Calculated properties

Compound & Space group & Case & Functional & Remark & Result \\
\hline
single gas-phase pair of neutral Al and Ni atoms & - & lowest electronic state found, head-on collision, by centre-of-mass energy & scalar-relativistic PBE0 & not checked against measurements & distance of closest approach at 1 eV 1.632 Å; distance of closest approach at 3 eV 1.522 Å; distance of closest approach at 10 eV 1.327 Å; distance of closest approach at 30 eV 1.109 Å; distance of closest approach at 100 eV 0.873 Å; distance of closest approach at 300 eV 0.662 Å \\
a 6-atom Ag cluster on Si(111), with one H on each top Si atom & - & lowest form found, unreacted with the surface & HSE06+D3(BJ)//r2SCAN+rVV10 & the same calculation in r2SCAN+rVV10 missed its lab check; a larger cell may hold a lower, longer shape; rests on an intact structure that is metastable against reacting with the surface & energy gain per atom on clustering of isolated adatoms (positive if clustering is favorable) 1.14 eV; per-atom atomization energy of the supported cluster, to free atoms and the bare surface 1.68 eV; E_4 + E_2 − E$_N$ (adsorbed clusters, N the total number of atoms) 1.92 eV \\
reaction Ir(MeCp)(cod)* + O* → Ir(cyclo[CCH2CH2CHCHCH2CH2CH])(MeCp)* + OH* on Ir(211) & - & cod: 1,5-cyclooctadiene & r2SCAN+rVV10//rev-vdW-DF2 & this method puts whole depositions too far uphill & reaction energy relative to isolated adsorbed species, without coadsorbate interactions -1.37 eV \\
gas-phase dissociation GeHEt3 → GeEt3 + H & - & - & ωB97M-V//ωB97X-D3(BJ) & not checked against measurements & bond cleavage energy at 0 K 3.60 eV \\
amorphous oxide with a metal composition of In:Ga:Zn = 4:1:1 & - & O atom (bonded to 4 In; 3.72 Å from the defect) at interstitial H (charge -1; as H on metal; nearest metals In at 1.8 Å, In at 2.5 Å, In at 2.9 Å, Zn at 3.3 Å and Zn at 3.5 Å) & HSE06 on r2SCAN geometries & such values missed their lab check; a learned potential made the glass; usually not the lowest form at this charge; includes a lasting rearrangement of the glass & C_Q (e²qQ/h) of ¹⁷O 2.86 MHz \\
W(100) without adsorbates & - & one impact of a neutral 8 eV He atom, incident along the normal, on a line that passes 1.27 Å from W at the top and 1.01 Å from W 1.5 Å below the top, slab at 0 K, depths below the host's highest atom, negative above it & r2SCAN molecular dynamics & one trajectory, not a mean & instantaneous slab kinetic energy (t = 0.7 fs) 0.00 eV; instantaneous slab kinetic energy (t = 4 fs) 0.00 eV; instantaneous slab kinetic energy (t = 7.4 fs) 0.00 eV; instantaneous slab kinetic energy (t = 10.8 fs) 0.00 eV; instantaneous slab kinetic energy (t = 14.7 fs) 0.02 eV; instantaneous slab kinetic energy (t = 15.6 fs) 0.03 eV \\
CrB-type HfAl & Cmcm & - & DFT-PBEsol & not checked against measurements & dimensionless electron–phonon coupling λ$_{el}$-ph 0.461; electron–phonon transport coupling parameter λ$_{tr}$ for current along a 0.598; b-axis transport EPC constant 0.495; c-axis transport electron–phonon coupling constant 0.480; Allen-Dynes logarithmic average phonon frequency 12.6 meV \\
the reaction Zn(C2H5)Cl* → Zn(C2H5)* + Cl* on Co(0001) & - & - & rev-vdW-DF2 & this method missed its lab check; no saddle, as the path falls straight to the products; a reactant or product has no intact minimum & maximum energy along the proposed reaction path, relative to the gas-phase reactant -1.58 eV \\